{"formula": "CsCu2Br3", "sg": "Cmcm", "xc": "PBEsol", "lowest optical phonon at the zone centre (negative if imaginary) [cm⁻¹]": 18.40, "mean electronic relative permittivity": 3.890, "long-wavelength refractive index (mean over directions)": 1.972}
{"formula": "Ba-Hg-Bi compound Ba2HgBi2", "sg": "Ibam", "xc": "SevenNet-l3i5 (machine-learned potential)", "lowest optical phonon at the zone centre (negative if imaginary) [cm⁻¹]": 25.10}
{"formula": "barium gold fluoride (BaAuF5)", "sg": "P-1", "xc": "PBEsol", "lowest optical phonon at the zone centre (negative if imaginary) [cm⁻¹]": -46.35, "mean electronic relative permittivity": 2.374, "long-wavelength refractive index (mean over directions)": 1.541}
{"formula": "yttrium manganese nickel phosphide (Y2MnNi4P3)", "sg": "P-4m2", "xc": "MACE-MPA-0 (machine-learned potential)", "lowest optical phonon at the zone centre (negative if imaginary) [cm⁻¹]": 101.0}
{"formula": "AlB6As7", "sg": "R3", "xc": "PET-OMat-S (machine-learned potential)", "lowest optical phonon at the zone centre (negative if imaginary) [cm⁻¹]": 148.9}
{"formula": "CoRh4", "sg": "I4/m", "xc": "HSE06", "lowest optical phonon at the zone centre (negative if imaginary) [cm⁻¹]": 141.2}
{"formula": "Sr2AgO2I", "sg": "R-3m", "xc": "PBEsol", "lowest optical phonon at the zone centre (negative if imaginary) [cm⁻¹]": 51.51, "mean electronic relative permittivity": 4.282, "onset of strong absorption (10 per μm) [eV]": 3.184, "reflectance at 589 nm [%]": 15.67, "refractive index at 589 nm": 2.311, "extinction coefficient at 589 nm": 0.000}
{"formula": "Li2CuPS4", "sg": "Pc", "xc": "PET-MAD-S 1.6 (machine-learned potential)", "lowest optical phonon at the zone centre (negative if imaginary) [cm⁻¹]": 68.89}
{"formula": "AgGe2P3", "sg": "Imm2", "xc": "LDA", "lowest optical phonon at the zone centre (negative if imaginary) [cm⁻¹]": 49.71}
{"formula": "Ga2Al3NAs4", "sg": "R3m", "xc": "SevenNet-l3i5 (machine-learned potential)", "lowest optical phonon at the zone centre (negative if imaginary) [cm⁻¹]": -175.8}
{"formula": "Ta-Pd-Pt compound Ta3PdPt2", "sg": "P4/mmm", "xc": "MACE-MPA-0 (machine-learned potential)", "lowest optical phonon at the zone centre (negative if imaginary) [cm⁻¹]": 60.78}
{"formula": "Co-Pd-Ni compound CoPd2Ni4", "sg": "R3m", "xc": "EAM (force field)", "lowest optical phonon at the zone centre (negative if imaginary) [cm⁻¹]": 48.18}
{"formula": "Sc-Nb-Ru compound ScNbRu", "sg": "Pmmm", "xc": "PET-OMat-S (machine-learned potential)", "lowest optical phonon at the zone centre (negative if imaginary) [cm⁻¹]": 90.39}
{"formula": "Na2Li2CaBi2", "sg": "R-3m", "xc": "PBEsol", "lowest optical phonon at the zone centre (negative if imaginary) [cm⁻¹]": 53.57}
{"formula": "Ru2MoNiAl4", "sg": "P4mm", "xc": "PBEsol", "lowest optical phonon at the zone centre (negative if imaginary) [cm⁻¹]": 103.9}
{"formula": "Ti2Si2O7", "sg": "C2/m", "xc": "MACE-MPA-0 (machine-learned potential)", "lowest optical phonon at the zone centre (negative if imaginary) [cm⁻¹]": 92.58}